DFT results

SmRhSn (P-62m), aluminum dissolved at low concentration | r²SCAN (remark: it replaces Sn) | heat of solution at saturation 0.54 eV | change of volume -5.3 Å³ per solute atom
antiperovskite Ti3AlN, copper dissolved at low concentration | r²SCAN (remark: it replaces Al) | heat of solution at saturation 0.04 eV | change of volume -2.8 Å³ per solute atom
CaGa4 (C2/m), zirconium dissolved at low concentration | r²SCAN (remark: it replaces Ga) | heat of solution at saturation 1.80 eV | change of volume 12.9 Å³ per solute atom
EuZn2Ge2 (P4/nmm), indium dissolved at low concentration | r²SCAN (remark: it replaces Ge) | heat of solution at saturation 0.14 eV | change of volume 7.3 Å³ per solute atom
Mg2CoRh5B2 (P4/mbm), dilute O solute on B's site | r²SCAN | heat of solution at saturation 4.72 eV | change of volume 3.0 Å³ per solute atom
Heusler Co2MnSi (Fm-3m), dilute P solute | r²SCAN (remark: it replaces Si) | heat of solution at saturation 0.37 eV | change of volume -0.2 Å³ per solute atom
rock salt YAs (Fm-3m), tantalum dissolved at low concentration | r²SCAN (remark: it replaces Y) | heat of solution at saturation 1.24 eV | change of volume -20.3 Å³ per solute atom
Co2AlSi2 (P-3m1), antimony dissolved at low concentration | r²SCAN (remark: it replaces Si) | heat of solution at saturation 1.79 eV | change of volume 9.6 Å³ per solute atom
CaIrZn3 (P4/nmm), iron dissolved at low concentration | r²SCAN (remark: it replaces Zn) | heat of solution at saturation 0.92 eV | change of volume -2.1 Å³ per solute atom | solute moment 3.1 μB
wurtzite-stannite Ag2HgSnSe4, silicon dissolved at low concentration | r2SCAN+rVV10 (remark: it replaces Sn) | heat of solution at saturation 0.40 eV | change of volume -16.9 Å³ per solute atom
ε-Fe5Al8, molybdenum dissolved at low concentration | r²SCAN (remark: it replaces Fe) | heat of solution at saturation 0.57 eV | change of volume 8.3 Å³ per solute atom | solute moment 0.5 μB
CaPd2P2 (I4/mmm), dilute substitutional F impurity at the P site (F_P) | r²SCAN | heat of solution at saturation 3.29 eV | change of volume 11.2 Å³ per solute atom
hexagonal MnPtGa (P63/mmc), aluminum dissolved at low concentration | r²SCAN (remark: it replaces Ga) | heat of solution at saturation -0.01 eV | change of volume -0.4 Å³ per solute atom
3R-CaSi2 (R-3m), arsenic dissolved at low concentration | r²SCAN (remark: it replaces Si) | heat of solution at saturation 1.32 eV | change of volume -0.6 Å³ per solute atom | strongest binding with a neighbouring vacancy 1.14 eV
NiPt3 (P4/mmm), dilute Zn solute | r²SCAN (remark: it replaces Ni) | heat of solution at saturation 0.34 eV | change of volume 1.9 Å³ per solute atom
CaLa2Mg3 (P4/mmm), dilute Si solute | r²SCAN (remark: it replaces Mg) | heat of solution at saturation 0.73 eV | change of volume -16.1 Å³ per solute atom
Y5Si4 (Pnma), dilute substitutional B impurity at the Si site (B_Si) | r²SCAN | heat of solution at saturation 0.94 eV | change of volume -8.2 Å³ per solute atom
FeNi8 (I4/mmm), phosphorus dissolved at low concentration | r²SCAN (remark: it replaces Fe) | heat of solution at saturation 0.87 eV | change of volume -1.7 Å³ per solute atom
MnB (Cmcm), dilute S solute | r²SCAN (remark: it replaces B) | heat of solution at saturation 3.82 eV | change of volume 8.1 Å³ per solute atom
A15 V3Si, magnesium dissolved at low concentration | r²SCAN (remark: it replaces V) | heat of solution at saturation 1.42 eV | change of volume 4.6 Å³ per solute atom
RuIr3O8 (Immm), dilute Ga solute | r²SCAN (remark: it replaces Ru) | heat of solution at saturation 0.26 eV | change of volume -1.5 Å³ per solute atom
NiPt3Si4 (P21/m), strontium dissolved at low concentration | r²SCAN (remark: it replaces Si) | heat of solution at saturation 3.32 eV | change of volume 16.1 Å³ per solute atom
Ir3Si4 (Pnma), dilute substitutional B impurity at the Si site (B_Si) | r²SCAN | heat of solution at saturation 0.35 eV | change of volume -6.2 Å³ per solute atom
Pt7Cu (Fm-3m), manganese dissolved at low concentration | r²SCAN (remark: it replaces Cu) | heat of solution at saturation -0.03 eV | change of volume 2.3 Å³ per solute atom | solute moment 4.2 μB